| compound | symmetry | system | theory | remark | result |
|---|---|---|---|---|---|
| Si | - | C-vacancy complex (CSi–VSi), energetically preferred configuration in each charge state | HSE06 | - | change in formation energy at a hydrostatic volume change of -1.5% (charge -1, Fermi level at the valence band top) -316 meV; change in formation energy at a hydrostatic volume change of +1.5% (charge -1, Fermi level at the valence band top) 284 meV; change in formation energy at -2% biaxial strain in the (001) plane in the most favourable orientation (charge -1, Fermi level at the valence band top) -903 meV; change in formation energy at +2% biaxial strain in the (001) plane in the most favourable orientation (charge -1, Fermi level at the valence band top) 158 meV; change in formation energy at -1% strain under uniaxial stress along [110] in the most favourable orientation (charge -1, Fermi level at the valence band top) -391 meV; change in formation energy at +1% strain under uniaxial stress along [110] in the most favourable orientation (charge -1, Fermi level at the valence band top) -24 meV |
| 4H-SiC | P63mc | P on Si's site next to interstitial O, in its lowest form at each charge | HSE06 | not checked against measurements | change in formation energy at a hydrostatic volume change of -1.5% (charge +1, Fermi level at the valence band top) 157 meV; change in formation energy at a hydrostatic volume change of +1.5% (charge +1, Fermi level at the valence band top) -152 meV; change in formation energy at -2% biaxial strain in the (001) plane (charge +1, Fermi level at the valence band top) 32 meV; change in formation energy at +2% biaxial strain in the (001) plane (charge +1, Fermi level at the valence band top) 105 meV; change in formation energy at -1% strain under uniaxial stress along [100] in the most favourable orientation (charge +1, Fermi level at the valence band top) 30 meV; change in formation energy at +1% strain under uniaxial stress along [100] in the most favourable orientation (charge +1, Fermi level at the valence band top) 18 meV |
| α-quartz SiO₂ | P3₂21 | complex of a C substitutional on Si and an interstitial Cu atom (C_{Si}–Cuᵢ), energetically preferred configuration in each charge state | HSE06 | the supercell may bias an open shell's anisotropy; not checked against measurements | change in formation energy at a hydrostatic volume change of -1.5% (charge 0) 84 meV; change in formation energy at a hydrostatic volume change of +1.5% (charge 0) -74 meV; change in formation energy at -2% biaxial strain in the (001) plane (charge 0) 374 meV; change in formation energy at +2% biaxial strain in the (001) plane (charge 0) -339 meV; change in formation energy at -1% strain under uniaxial stress along [100] in the most favourable orientation (charge 0) 61 meV; change in formation energy at +1% strain under uniaxial stress along [100] in the most favourable orientation (charge 0) -107 meV |